| Crystal | Case | Theory | Remark | Result |
|---|---|---|---|---|
| neutral complex [Ge(C₄H₄O₆)(H₂O)] in water | distorted trigonal pyramidal, singlet, ligand bound by 1 alcohol O and 1 carboxyl O, protonated at alcohol O and carboxyl O; ligand, in any protonation state: L-tartrate | B3LYP-D4/C-PCM with no outer waters | - | oxygen–hydrogen bond length for the most positive hydrogen 0.973 angstrom; zero-point vibrational energy (ZPVE) 309.4 kJ mol⁻¹; CN of Ge 3 |
| (100)-oriented β-ZrF₄ surface | ligand transfer F* + Al(CH3)2(OCH3) → OCH3* + AlF(CH3)2, which hands OCH3 to a top Zr atom (originally bonded to 6 F), 1.54 nm² surface cell | RPBE//r2SCAN+rVV10 | r2SCAN+rVV10 missed its lab check on barriers; a higher saddle may lie on the way; a lower path may exist; a more strongly bound state lies off this path | effective barrier including desorption, defined as the largest rise from any state to a later state 0.60 eV |
| OH-terminated α-cristobalite SiO₂(101) with 4.9 single Si-OH groups per nm² | band of the O-H stretch of weakly hydrogen-bonded OH bonded to Si (the higher in wavenumber of 2 such; one mode per cell) at the reacting site before the step Ga-O-H* + HfCl4 → Ga-O-HfCl3* + HCl (earlier: GaMe3 binds at O-H and loses Me as CH4, then H2O replaces the grafted group's Me with OH, releasing CH4 (twice)), cell area 1.6 nm² | DFT-PBEsol | not checked against measurements; another conformer than in r2SCAN+rVV10; rough, from few k-points | total in-plane IR intensity per cell (both components added) 380 km/mol |
| InGaZnO₄ in a low-density amorphous state at 4.75 g/cm³ | O atom (neighbours Ga at 1.85 Å (which has 4 O), In at 2.02 Å (5 O), Zn at 2.07 Å (4 O)), quenched structure 7, no defects, broadening of 1 eV, energy axis shifted so the ZnO peak matches experiment | r2SCAN with a full core hole | such values missed their lab check; a learned potential made the glass | O K-edge absorption onset at a cross section of 0.25 Mb 531.22 eV; spectral centroid E_c of the oxygen K-edge absorption in the range 528 to 548 eV 538.28 eV; 1st peak energy in O K-XANES (of 2 peaks) 535.7 eV; O K-edge XAS peak position (peak 2 of 2) 539.4 eV |
| gas-phase abstraction Pt(CH3)3Cp + F → Pt(CH2)(CH3)2Cp + HF | - | r2SCAN-D4//ωB97X-D3(BJ) | the same calculation in ωB97M-V missed its lab check on transition metals' reaction enthalpies | molar reaction enthalpy Δ_rH at T = 298 K -159.9 kJ mol⁻¹ |
| fluorinated monoclinic HfO₂(1̄11) surface (18.3 F/nm²) | surface F atom (bonded to 3 Hf; 3.5 Å below the adsorbate-free surface's top heavy atom; one of 2 alike) beside intact adsorbed AlEt3, surface coverage 0.76 nm⁻² | r2SCAN on r2SCAN+rVV10 geometries | the surface is metastable, as it has a lower form; partly dissociated, with a bond stretched by over 18%; a bond of the surface opens | net Bader charge of the fluorine atom in the ground state -0.78 e; Bader charge of F with the core hole (hole charge included) -0.06 e; range (max − min) of F 1s shifts over like atoms in the initial-state approximation 0.12 eV |
| a-In-Zn-O (cation ratio In:Zn = 1:5) | O atom (neighbours Zn at 1.94 Å (which has 4 O), Zn at 1.98 Å (4 O), Zn at 2.02 Å (3 O), Zn at 2.07 Å (4 O); 2.95 Å from the defect) at an O vacancy holding one H (charge +1; as H on metal; the missing O was bonded to 1 In and 3 Zn; nearest metals Zn at 2.0 Å, Zn at 2.2 Å, In at 2.6 Å, Zn at 2.7 Å and Zn at 3.2 Å) | LAK on r2SCAN geometries | such values missed their lab check; a learned potential made the glass | oxygen-17 quadrupolar coupling C_Q -1.67 MHz; asymmetry η_Q of the quadrupole coupling tensor 0.25 |
| reaction Ir(C2H4)2(Cp)* → Ir(C2H4)(Cp)* + C2H4* on Ir(111) precovered with 1.2 (Cp) per nm² | surface cell area 1.61 nm² | harmonic transition-state theory on rev-vdW-DF2 | this method missed its lab check on clean surfaces' barriers; no saddle was found on the path; may be too fast, as any rise to the separated fragments isn't counted | lg(k_fwd/s⁻¹) at 200 °C 0.4; lg(k_fwd/s⁻¹) at 300 °C 3.2; lg(k_fwd/s⁻¹) at 400 °C 5.2; decadic logarithm of the reactive sticking coefficient at 300 °C in the absence of blocking by the layer -7.3 |